N_O in a-InGaZnO4 (on a threefold-coordinated O site with Ga (1.83, 1.85 Å) and Zn (1.96 Å) neighbors in the pristine host) was studied in DD-PBE0 (remark: a learned potential made the glass; not checked against measurements, and a related check on crystals missed; a single hole may be bound too weakly; one site in one model), where its effective correlation energy U equals 0.85 eV.